First-principles data

compound & system & theory & remark & initial-state O 1s binding-energy shift (relative to its element's mean in the defect-free film) [eV] & initial-state O 1s binding-energy shift (relative to the same atom without the defect) [eV] \\
\hline
a-InGaZnO$_4$ (low density, 5.53 g/cc) & O atom (bonded to 1 In, 1 Ga and 1 Zn; 3.14 Å from the defect) at an O vacancy (charge +2; the missing O was bonded to 3 In and 1 Ga; nearest metals In at 1.7 Å, Ga at 2.5 Å, In at 2.5 Å, In at 2.6 Å and Zn at 3.0 Å) & DFT (r2SCAN) & not checked against measurements; a learned potential made the glass; includes a lasting rearrangement of the glass; without the cell's charged background, about 0.2 eV higher per unit of positive charge; with the core hole its sign may differ & -0.39 & 0.15 \\